Relaxed structures from a DFT study of the etch step (*Ge)3Ge(OCH3) + HF(g) → (*Ge)2GeF(OCH3) + *GeH (HF breaking the Ge-Ge back bond) on Ge(111), with one H on each top Ge atom

They can include metastable forms and reference structures, such as a clean host or a free molecule. Learned potentials proposed many of the starting structures, and made any amorphous part.

A slab (CFGe54H21O), relaxed in r2SCAN+rVV10 with the first 27 atoms held:
78
Lattice="11.9997 0 0 -5.9999 10.3921 0 0 0 27.5" pbc="T T F"
H 0 0 6
H 4 0 6
H 8 0 6
H -2 3.464 6
H 2 3.464 6
H 6 3.464 6
H -4 6.928 6
H 0 6.928 6
H 4 6.928 6
Ge 0 0 7.541
Ge 4 0 7.541
Ge 8 0 7.541
Ge -2 3.464 7.541
Ge 2 3.464 7.541
Ge 6 3.464 7.541
Ge -4 6.928 7.541
Ge 0 6.928 7.541
Ge 4 6.928 7.541
Ge 0 2.309 8.358
Ge 4 2.309 8.358
Ge 8 2.309 8.358
Ge -2 5.773 8.358
Ge 2 5.773 8.358
Ge 6 5.773 8.358
Ge -4 9.237 8.358
Ge 0 9.237 8.358
Ge 4 9.237 8.358
Ge -0.003 2.305 10.795
Ge 4.004 2.307 10.788
Ge 8.006 2.305 10.796
Ge -1.999 5.771 10.794
Ge 1.999 5.774 10.798
Ge 6.004 5.774 10.797
Ge -3.992 9.236 10.788
Ge 0.002 9.235 10.795
Ge 4 9.239 10.799
Ge 10.003 1.15 11.635
Ge 2.005 1.153 11.593
Ge 6.003 1.153 11.603
Ge 0.001 4.614 11.611
Ge 4.002 4.616 11.607
Ge 8.003 4.614 11.613
Ge -1.996 8.078 11.611
Ge 2.004 8.081 11.626
Ge 6.007 8.087 11.604
Ge 2.001 1.139 14.022
Ge 6.008 1.141 14.036
Ge 6.037 8.105 14.045
Ge 10.002 1.14 14.084
Ge -0.003 4.611 14.05
Ge 4.003 4.579 14.052
Ge 8.005 4.612 14.053
Ge -2.001 8.08 14.05
Ge 1.99 8.091 14.079
Ge 4.003 0 14.821
Ge 1.991 3.436 14.819
Ge 6.014 3.443 14.833
Ge 10.002 3.456 14.844
Ge -3.99 6.918 14.841
Ge -0.007 6.918 14.836
Ge 4.036 6.918 14.75
Ge 0.019 0.008 14.86
Ge 7.993 0.005 14.87
H 0.098 0.02 16.39
H 3.999 0.007 16.363
H 7.927 0.031 16.401
H 1.988 3.403 16.36
H 6.009 3.437 16.375
H -1.992 3.475 16.384
H -3.988 6.924 16.38
H -0.024 6.917 16.379
O 4.203 6.969 16.582
H 2.35 6.15 17.116
H 4.12 8.389 17.12
H 3.745 5.048 17.23
C 3.413 6.08 17.37
F 4.022 9.305 17.416
H 3.545 6.358 18.416

A slab (CFGe54H21O), relaxed in r2SCAN+rVV10 with the first 27 atoms held:
78
Lattice="11.9997 0 0 -5.9999 10.3921 0 0 0 27.5" pbc="T T F"
H 0 0 6
H 4 0 6
H 8 0 6
H -2 3.464 6
H 2 3.464 6
H 6 3.464 6
H -4 6.928 6
H 0 6.928 6
H 4 6.928 6
Ge 0 0 7.541
Ge 4 0 7.541
Ge 8 0 7.541
Ge -2 3.464 7.541
Ge 2 3.464 7.541
Ge 6 3.464 7.541
Ge -4 6.928 7.541
Ge 0 6.928 7.541
Ge 4 6.928 7.541
Ge 0 2.309 8.358
Ge 4 2.309 8.358
Ge 8 2.309 8.358
Ge -2 5.773 8.358
Ge 2 5.773 8.358
Ge 6 5.773 8.358
Ge -4 9.237 8.358
Ge 0 9.237 8.358
Ge 4 9.237 8.358
Ge -0.004 2.305 10.795
Ge 4.003 2.308 10.788
Ge 8.006 2.306 10.796
Ge -1.999 5.771 10.794
Ge 1.999 5.775 10.798
Ge 6.004 5.774 10.797
Ge -3.993 9.237 10.787
Ge 0.002 9.236 10.794
Ge 3.999 9.239 10.798
Ge 2.005 1.154 11.593
Ge 6.003 1.154 11.602
Ge 10.002 1.15 11.634
Ge 0.001 4.615 11.611
Ge 4.002 4.617 11.607
Ge 8.003 4.615 11.613
Ge -1.996 8.079 11.61
Ge 2.003 8.082 11.626
Ge 6.007 8.087 11.604
Ge 2.001 1.14 14.021
Ge 6.007 1.142 14.035
Ge -2.001 8.081 14.049
Ge 6.038 8.106 14.045
Ge 10.002 1.141 14.082
Ge -0.003 4.612 14.05
Ge 4.004 4.579 14.051
Ge 8.005 4.613 14.053
Ge 1.989 8.092 14.078
Ge 4.036 6.919 14.749
Ge 4.003 0.001 14.821
Ge 1.992 3.437 14.819
Ge 6.014 3.443 14.832
Ge 10.003 3.456 14.844
Ge -3.99 6.919 14.841
Ge -0.008 6.919 14.836
Ge 0.019 0.01 14.859
Ge 7.993 0.006 14.869
H 0.1 0.022 16.388
H 3.998 0.008 16.363
H 7.925 0.034 16.399
H 1.988 3.401 16.36
H 6.01 3.437 16.374
H -1.992 3.476 16.384
H -3.987 6.926 16.38
H -0.028 6.919 16.378
O 4.196 6.968 16.581
H 2.335 6.134 17.068
H 4.118 8.387 17.113
H 3.742 5.058 17.266
C 3.389 6.088 17.363
F 4.022 9.306 17.401
H 3.475 6.399 18.405

A slab (CFGe54H21O), relaxed in r2SCAN+rVV10 with the first 27 atoms held:
78
Lattice="11.9997 0 0 -5.9999 10.3921 0 0 0 27.5" pbc="T T F"
H 0 0 6
H 4 0 6
H 8 0 6
H -2 3.464 6
H 2 3.464 6
H 6 3.464 6
H -4 6.928 6
H 0 6.928 6
H 4 6.928 6
Ge 0 0 7.541
Ge 4 0 7.541
Ge 8 0 7.541
Ge -2 3.464 7.541
Ge 2 3.464 7.541
Ge 6 3.464 7.541
Ge -4 6.928 7.541
Ge 0 6.928 7.541
Ge 4 6.928 7.541
Ge 0 2.309 8.358
Ge 4 2.309 8.358
Ge 8 2.309 8.358
Ge -2 5.773 8.358
Ge 2 5.773 8.358
Ge 6 5.773 8.358
Ge -4 9.237 8.358
Ge 0 9.237 8.358
Ge 4 9.237 8.358
Ge 0.003 2.312 10.796
Ge 4.002 2.308 10.794
Ge 8.004 2.307 10.794
Ge -1.992 5.768 10.795
Ge 2 5.768 10.798
Ge 6.001 5.767 10.798
Ge -3.998 9.237 10.787
Ge -0.001 9.241 10.788
Ge 3.999 9.236 10.796
Ge 2.003 1.151 11.602
Ge 6.005 1.154 11.611
Ge 10.006 1.153 11.612
Ge 0.007 4.616 11.635
Ge 4.002 4.616 11.626
Ge 8.007 4.615 11.61
Ge -1.997 8.081 11.593
Ge 1.996 8.081 11.604
Ge 6.005 8.079 11.606
Ge 2.013 1.159 14.034
Ge 8.014 4.61 14.05
Ge -1.982 8.083 14.022
Ge 1.965 8.096 14.044
Ge 6.006 1.148 14.05
Ge 10.007 1.152 14.052
Ge 0.016 4.618 14.084
Ge 4.003 4.597 14.079
Ge 6.039 8.096 14.05
Ge 3.997 6.955 14.747
Ge 0.018 0.011 14.831
Ge 8.009 0.003 14.84
Ge -1.988 3.457 14.844
Ge 6.019 3.452 14.837
Ge -3.964 6.922 14.818
Ge -1.997 10.384 14.822
Ge 2.006 3.444 14.869
Ge -0.012 6.929 14.859
H 0.028 0.007 16.373
H 2.017 3.363 16.398
H 6.032 3.433 16.38
H 9.994 3.447 16.384
H -3.93 6.932 16.359
H -0.06 6.988 16.389
H -1.999 10.373 16.363
H 2.005 10.39 16.38
O 3.873 7.069 16.579
H 5.517 5.886 17.118
H 2.69 6.285 17.118
H 5.761 7.648 17.229
F 1.949 5.737 17.412
C 5.039 6.839 17.368
H 4.729 6.814 18.413

A slab (CFGe54H21O), relaxed in r2SCAN+rVV10 with the first 27 atoms held:
78
Lattice="11.9997 0 0 -5.9999 10.3921 0 0 0 27.5" pbc="T T F"
H 0 0 6
H 4 0 6
H 8 0 6
H -2 3.464 6
H 2 3.464 6
H 6 3.464 6
H -4 6.928 6
H 0 6.928 6
H 4 6.928 6
Ge 0 0 7.541
Ge 4 0 7.541
Ge 8 0 7.541
Ge -2 3.464 7.541
Ge 2 3.464 7.541
Ge 6 3.464 7.541
Ge -4 6.928 7.541
Ge 0 6.928 7.541
Ge 4 6.928 7.541
Ge 0 2.309 8.358
Ge 4 2.309 8.358
Ge 8 2.309 8.358
Ge -2 5.773 8.358
Ge 2 5.773 8.358
Ge 6 5.773 8.358
Ge -4 9.237 8.358
Ge 0 9.237 8.358
Ge 4 9.237 8.358
Ge 3.999 2.238 10.745
Ge -0.004 2.319 10.795
Ge 8.006 2.32 10.794
Ge -1.998 5.785 10.795
Ge 2.01 5.77 10.797
Ge 5.991 5.766 10.796
Ge -4.023 9.217 10.811
Ge 0.026 9.221 10.81
Ge 4.003 9.251 10.813
Ge 4.001 4.53 11.489
Ge 1.991 1.147 11.592
Ge 6.012 1.151 11.592
Ge 10.002 1.17 11.635
Ge 0.004 4.632 11.612
Ge 8.003 4.631 11.612
Ge -1.995 8.093 11.616
Ge 2.038 8.072 11.678
Ge 5.969 8.066 11.68
Ge 4.003 4.526 13.882
Ge 2.02 1.234 14.019
Ge 5.983 1.24 14.018
H 3.991 6.061 13.991
Ge 9.998 1.191 14.08
Ge 0 4.666 14.052
Ge 8.011 4.665 14.053
Ge -1.989 8.137 14.054
Ge 1.95 8.184 14.149
Ge 6.058 8.168 14.151
Ge 4.004 0.066 14.816
Ge -1.993 3.506 14.841
Ge 2.013 3.531 14.814
Ge 5.996 3.536 14.814
Ge 0.052 0.112 14.853
Ge 7.946 0.121 14.867
Ge -3.958 6.962 14.871
Ge -0.019 6.962 14.877
Ge 3.997 7.621 15.377
H 2.089 3.527 16.349
H 5.923 3.53 16.349
H 4.007 0.069 16.358
H 0.125 0.188 16.386
H 7.876 0.189 16.397
H -1.991 3.513 16.382
F 4.047 6.169 16.389
H -3.919 6.932 16.411
H -0.056 6.932 16.417
O 3.923 8.827 16.704
H 5.763 8.384 17.609
C 4.718 8.605 17.863
H 4.325 7.778 18.457
H 4.696 9.521 18.456

A slab (CFGe54H21O), relaxed in r2SCAN+rVV10 with the first 27 atoms held:
78
Lattice="11.9997 0 0 -5.9999 10.3921 0 0 0 27.5" pbc="T T F"
H 0 0 6
H 4 0 6
H 8 0 6
H -2 3.464 6
H 2 3.464 6
H 6 3.464 6
H -4 6.928 6
H 0 6.928 6
H 4 6.928 6
Ge 0 0 7.541
Ge 4 0 7.541
Ge 8 0 7.541
Ge -2 3.464 7.541
Ge 2 3.464 7.541
Ge 6 3.464 7.541
Ge -4 6.928 7.541
Ge 0 6.928 7.541
Ge 4 6.928 7.541
Ge 0 2.309 8.358
Ge 4 2.309 8.358
Ge 8 2.309 8.358
Ge -2 5.773 8.358
Ge 2 5.773 8.358
Ge 6 5.773 8.358
Ge -4 9.237 8.358
Ge 0 9.237 8.358
Ge 4 9.237 8.358
Ge -0.055 9.268 10.746
Ge 0.013 2.302 10.795
Ge 4.002 2.337 10.81
Ge 8.015 2.305 10.794
Ge -1.99 5.762 10.794
Ge 2.006 5.78 10.796
Ge 6.016 5.766 10.812
Ge -4.022 9.225 10.81
Ge 3.996 9.23 10.796
Ge 1.933 8.121 11.489
Ge 2.016 1.148 11.616
Ge 10.017 1.145 11.612
Ge 6.007 1.161 11.592
Ge 0.017 4.61 11.612
Ge 8.018 4.606 11.632
Ge -2.003 8.073 11.592
Ge 4.015 4.65 11.677
Ge 5.98 8.06 11.676
Ge 1.923 8.123 13.883
Ge 6.07 1.09 14.018
H 3.246 7.342 14.002
Ge -1.92 8.053 14.019
Ge 2.055 1.13 14.055
Ge 10.05 1.132 14.052
Ge 4.071 4.515 14.147
Ge 0.047 4.588 14.053
Ge 8.038 4.591 14.077
Ge 6.107 8.081 14.147
Ge -1.953 3.438 14.841
Ge 0.066 6.898 14.813
Ge 2.066 10.342 14.813
Ge -1.935 10.354 14.816
Ge 0.056 0.007 14.871
Ge 6.088 3.347 14.867
Ge 2.027 3.422 14.877
Ge -3.873 6.906 14.85
Ge 4.603 6.57 15.366
H 0.106 6.963 16.348
H 2.026 10.279 16.348
H 0.052 0.052 16.411
H 6.116 3.247 16.396
H -1.944 3.433 16.383
H 1.988 3.402 16.416
H -3.762 6.926 16.383
F 3.377 7.336 16.388
H -1.928 10.351 16.358
O 5.616 5.898 16.689
H 6.188 7.687 17.621
C 5.814 6.683 17.859
H 4.886 6.786 18.425
H 6.559 6.174 18.473

A slab (CFGe54H21O), relaxed in r2SCAN+rVV10 with the first 27 atoms held:
78
Lattice="11.9997 0 0 -5.9999 10.3921 0 0 0 27.5" pbc="T T F"
H 0 0 6
H 4 0 6
H 8 0 6
H -2 3.464 6
H 2 3.464 6
H 6 3.464 6
H -4 6.928 6
H 0 6.928 6
H 4 6.928 6
Ge 0 0 7.541
Ge 4 0 7.541
Ge 8 0 7.541
Ge -2 3.464 7.541
Ge 2 3.464 7.541
Ge 6 3.464 7.541
Ge -4 6.928 7.541
Ge 0 6.928 7.541
Ge 4 6.928 7.541
Ge 0 2.309 8.358
Ge 4 2.309 8.358
Ge 8 2.309 8.358
Ge -2 5.773 8.358
Ge 2 5.773 8.358
Ge 6 5.773 8.358
Ge -4 9.237 8.358
Ge 0 9.237 8.358
Ge 4 9.237 8.358
Ge -0.054 9.267 10.746
Ge 0.013 2.302 10.795
Ge 4.001 2.336 10.81
Ge 8.014 2.305 10.794
Ge -1.991 5.762 10.795
Ge 2.005 5.779 10.797
Ge 6.016 5.766 10.812
Ge -4.022 9.225 10.81
Ge 3.995 9.23 10.796
Ge 1.932 8.12 11.491
Ge 2.015 1.148 11.616
Ge 10.016 1.145 11.612
Ge 6.007 1.159 11.591
Ge 0.017 4.609 11.612
Ge 8.017 4.606 11.633
Ge -2.003 8.073 11.592
Ge 4.014 4.649 11.677
Ge 5.98 8.059 11.676
Ge 1.92 8.123 13.886
Ge 6.069 1.09 14.017
H 3.24 7.34 14.01
Ge -1.922 8.053 14.019
Ge 2.054 1.13 14.056
Ge 10.048 1.131 14.053
Ge 4.07 4.514 14.147
Ge 0.046 4.588 14.053
Ge 8.035 4.59 14.078
Ge 6.106 8.081 14.146
Ge -1.954 3.438 14.841
Ge -3.875 6.906 14.85
Ge 0.063 6.897 14.814
Ge 2.064 10.342 14.815
Ge -1.937 10.354 14.815
Ge 0.054 0.007 14.871
Ge 6.086 3.346 14.868
Ge 2.026 3.422 14.877
Ge 4.603 6.569 15.365
H 0.102 6.962 16.349
H 2.025 10.28 16.35
H 0.049 0.051 16.412
H 6.115 3.241 16.397
H -1.946 3.432 16.383
H 1.986 3.402 16.416
H -3.768 6.931 16.382
F 3.385 7.334 16.397
H -1.93 10.349 16.357
O 5.623 5.89 16.679
H 6.126 7.693 17.623
C 5.828 6.663 17.854
H 6.633 6.192 18.421
H 4.924 6.695 18.465

A slab (CFGe54H21O), relaxed in r2SCAN+rVV10 with the first 27 atoms held:
78
Lattice="11.9997 0 0 -5.9999 10.3921 0 0 0 27.5" pbc="T T F"
H 0 0 6
H 4 0 6
H 8 0 6
H -2 3.464 6
H 2 3.464 6
H 6 3.464 6
H -4 6.928 6
H 0 6.928 6
H 4 6.928 6
Ge 0 0 7.541
Ge 4 0 7.541
Ge 8 0 7.541
Ge -2 3.464 7.541
Ge 2 3.464 7.541
Ge 6 3.464 7.541
Ge -4 6.928 7.541
Ge 0 6.928 7.541
Ge 4 6.928 7.541
Ge 0 2.309 8.358
Ge 4 2.309 8.358
Ge 8 2.309 8.358
Ge -2 5.773 8.358
Ge 2 5.773 8.358
Ge 6 5.773 8.358
Ge -4 9.237 8.358
Ge 0 9.237 8.358
Ge 4 9.237 8.358
Ge -0.056 9.268 10.746
Ge 0.012 2.302 10.795
Ge 4.001 2.336 10.81
Ge 8.014 2.305 10.794
Ge -1.991 5.762 10.794
Ge 2.004 5.779 10.796
Ge 6.014 5.766 10.812
Ge -4.023 9.225 10.81
Ge 3.995 9.231 10.796
Ge 1.931 8.121 11.489
Ge 2.014 1.148 11.616
Ge 10.016 1.145 11.612
Ge 6.006 1.16 11.592
Ge 0.016 4.609 11.612
Ge 8.017 4.606 11.632
Ge -2.004 8.073 11.592
Ge 4.012 4.649 11.677
Ge 5.978 8.06 11.676
Ge 1.921 8.122 13.883
Ge 6.068 1.09 14.018
H 3.243 7.341 14.002
Ge -1.922 8.053 14.018
Ge 2.053 1.129 14.055
Ge 10.048 1.131 14.053
Ge 4.068 4.513 14.147
Ge 0.044 4.588 14.052
Ge 8.035 4.59 14.077
Ge 6.105 8.08 14.146
Ge -1.956 3.438 14.84
Ge -3.875 6.905 14.849
Ge 0.064 6.898 14.812
Ge 2.064 10.341 14.814
Ge -1.938 10.354 14.815
Ge 0.053 0.006 14.871
Ge 6.086 3.346 14.867
Ge 2.024 3.421 14.876
Ge 4.602 6.567 15.366
H 0.102 6.962 16.348
H 2.025 10.279 16.348
H 0.048 0.05 16.411
H 6.113 3.247 16.397
H -1.947 3.433 16.381
H 1.984 3.401 16.415
H -3.765 6.927 16.381
F 3.376 7.333 16.39
H -1.931 10.349 16.356
O 5.616 5.897 16.688
H 6.174 7.702 17.599
C 5.825 6.692 17.849
H 6.595 6.202 18.448
H 4.909 6.779 18.437
